1. glassy As35Sb31Se21Te13: r²SCAN+rVV10 (remark: a learned potential made the glass) harmonic lattice specific heat CV at 500 K 0.253 kJ/(kg K), harmonic lattice specific heat CV at 600 K 0.254 kJ/(kg K)
2. glassy Se64Ge25Si11: r²SCAN+rVV10 (remark: a learned potential made the glass) harmonic lattice specific heat CV at 500 K 0.337 kJ/(kg K), harmonic lattice specific heat CV at 600 K 0.340 kJ/(kg K)
3. glassy SiO2-K2O-B2O3-Na2O (19.5 mol% K2O, 5.2 mol% B2O3 and 5.2 mol% Na2O, balance SiO2): r²SCAN+rVV10 (remark: a learned potential made the glass) harmonic lattice specific heat CV at 500 K 0.941 kJ/(kg K), harmonic lattice specific heat CV at 600 K 0.991 kJ/(kg K)
4. melt-quenched amorphous Co65P19Ta16: DFT (r2SCAN) (remark: a learned potential made the glass) harmonic lattice specific heat CV at 100 K 0.178 kJ/(kg K), harmonic lattice specific heat CV at 150 K 0.241 kJ/(kg K), harmonic lattice specific heat CV at 200 K 0.276 kJ/(kg K), harmonic lattice specific heat CV at 250 K 0.296 kJ/(kg K), harmonic lattice specific heat CV at room temperature 0.308 kJ/(kg K), harmonic lattice specific heat CV at 400 K 0.322 kJ/(kg K)